[r2SCAN] HfIrCu (Cmcm), (010) biaxial strain, ε∥ = +1.6%, ε⊥ = 0: lowest zone-centre optic mode frequency (negative when imaginary) = 83.98 cm⁻¹
[LDA] PdCuGa2 (Fm-3m): lowest zone-centre optic mode frequency (negative when imaginary) = 108.7 cm⁻¹
[r2SCAN] Cr₂CoAl₃ (P4/mmm) (remark: not the ground state): lowest zone-centre optic mode frequency (negative when imaginary) = 167.3 cm⁻¹
[r2SCAN] NbAsS (Immm), -1.5% uniaxial strain along [001]: lowest zone-centre optic mode frequency (negative when imaginary) = 20.38 cm⁻¹
[optB88-vdW] 3R-Lu₂CCl₂, at 4.5 GPa: lowest zone-centre optic mode frequency (negative when imaginary) = 111.4 cm⁻¹
[r2SCAN] dialuminum trisulfide (C2/m): lowest zone-centre optic mode frequency (negative when imaginary) = 83.56 cm⁻¹
[PBEsol] Ba3Sr2SnS6 (C2): lowest zone-centre optic mode frequency (negative when imaginary) = 51.84 cm⁻¹, mean electronic dielectric constant ε∞ = 5.849, direction-averaged n(0) = 2.418
[PET-OMAD-S (machine-learned potential)] Zn₂Sn₂S₃Se (R3m): lowest zone-centre optic mode frequency (negative when imaginary) = -48.34 cm⁻¹
[SevenNet-l3i5 (machine-learned potential)] Ti₄PdHg (P4/mmm), keeping the Zr₄PdHg lattice: lowest zone-centre optic mode frequency (negative when imaginary) = 38.20 cm⁻¹
[r2SCAN] ordered InAs₀.₈Sb₀.₂ (R3m): lowest zone-centre optic mode frequency (negative when imaginary) = 28.84 cm⁻¹
[r2SCAN] Ca₃Ga₂As₄ (C2/c), keeping the Ca₃Ga₂P₄ lattice: lowest zone-centre optic mode frequency (negative when imaginary) = 72.43 cm⁻¹
[SevenNet-l3i5 (machine-learned potential)] ordered Mg₀.₅Cd₀.₅O (C2/c): lowest zone-centre optic mode frequency (negative when imaginary) = -67.51 cm⁻¹
[PET-OMAD-S (machine-learned potential)] Cd3Zn3S2Te4 (Cm), +1% biaxial strain in the (001) plane: lowest zone-centre optic mode frequency (negative when imaginary) = 22.83 cm⁻¹
[HSE06] Fe₅Sn (P3̄m1): lowest zone-centre optic mode frequency (negative when imaginary) = 118.8 cm⁻¹
[LDA] dicesium pentafluoroaluminate (P4/mmm): lowest zone-centre optic mode frequency (negative when imaginary) = 67.23 cm⁻¹
[MACE-MPA-0 (machine-learned potential)] Na₃Ag₃Sb₂ (R3̄m): lowest zone-centre optic mode frequency (negative when imaginary) = 44.42 cm⁻¹
[r2SCAN] SrAlF₆ (Fm3̄m), +3.6% biaxial strain parallel to (001): lowest zone-centre optic mode frequency (negative when imaginary) = 54.88 cm⁻¹
[PBEsol] cobalt distannide (Fm3̄m), +1% biaxial strain parallel to (001): lowest zone-centre optic mode frequency (negative when imaginary) = 137.9 cm⁻¹
[PBEsol] A15 vanadium-gallium: lowest zone-centre optic mode frequency (negative when imaginary) = 104.9 cm⁻¹
[PBEsol] HgSnCl6 (R-3): lowest zone-centre optic mode frequency (negative when imaginary) = 42.17 cm⁻¹
[PBEsol] K₂InTlI₆ (R3): lowest zone-centre optic mode frequency (negative when imaginary) = 27.03 cm⁻¹, mean electronic dielectric constant ε∞ = 4.907, direction-averaged n(0) = 2.215
[HISS] Ti2SnN (R-3m): lowest zone-centre optic mode frequency (negative when imaginary) = 103.9 cm⁻¹
[BEEF-vdW] L12 TiIr3 (Pm-3m): lowest zone-centre optic mode frequency (negative when imaginary) = 125.4 cm⁻¹
[r2SCAN] Pt2Cu2AsPS4 (Cm), at 12 GPa: lowest zone-centre optic mode frequency (negative when imaginary) = 83.78 cm⁻¹